ordered Ge<sub>0.9375</sub>Si<sub>0.0625</sub> in P1, triclinic, neutral Ge vacancy (site 11 of 15), 32-atom cell by optB86b-vdW => calculated gap between filled and empty levels 0.000 eV
CCoLa<sub>2</sub>Mg in P4/mmm, tetragonal, substitutional Fe on the Co site, 1 in 6 by PBEsol => substitution energy 0.13 eV
ClHSc in R-3m, rhombohedral, substitutional Lu on the Sc site, 1 in 8 by r2SCAN => density of states within about 0.4 eV of the Fermi level 0.240 states/eV per atom
ZrTi2H4 in Fd-3m by B1WC (remark: doubtful) => calculated widest gap near the Fermi level 0.408 eV, calculated gap between filled and empty levels 0.408 eV
CoFe<sub>4</sub> in P-3m1, trigonal, substitutional Ni on the Fe site (site 3 of 4), 4.17% Ni by r2SCAN => density of states within about 0.4 eV of the Fermi level 1.429 states/eV per atom
Ta4Pt4SiGe3 in Cm by PBEsol => formation energy -0.45 eV/atom
AgCo<sub>2</sub>Cu<sub>4</sub>In<sub>3</sub> in Amm2, orthorhombic by TM (remark: doubtful: it includes the strain energy of another functional's geometry) => energy of mixing from CoAg2Cu2 and CoIn2Cu2 in the I4/mmm structure -44.81 meV/atom
cementite-type CCr<sub>3</sub>, (010)-oriented surface, 9.9 Å film by r2SCAN => work function 4.22 eV